Compound	Symmetry	Functional	Result
C₆H₆N₄O₄	P-1, #2	hybrid DFT (HSE06)	calculated minimum direct band gap 2.38 eV; calculated fundamental gap including spin–orbit effects 2.37 eV
LiBa₃IrO₆	C2/c, #15	hybrid DFT (HSE06)	calculated minimum direct band gap 1.69 eV
CuPdAsO₆	P-31c, #163	hybrid DFT (HSE06)	calculated minimum direct band gap 0.55 eV
C₅H₄ClN₃O₂	Pnma, #62	hybrid DFT (HSE06)	calculated minimum direct band gap 3.52 eV; calculated fundamental gap including spin–orbit effects 3.39 eV
Sr₂CrN₃	P-1, #2	hybrid DFT (HSE06)	calculated minimum direct band gap 2.01 eV; calculated fundamental gap including spin–orbit effects 1.95 eV
CrV₅(PO₄)₆	P1, #1	r2SCAN+U	calculated minimum direct band gap 0.38 eV
NH₄VBP₂O₈(OH)	P2₁/c, #14	hybrid DFT (HSE06)	calculated minimum direct band gap 3.43 eV
Cs₂UBr₅F	Cm, #8	hybrid DFT (HSE06)	calculated minimum direct band gap 3.33 eV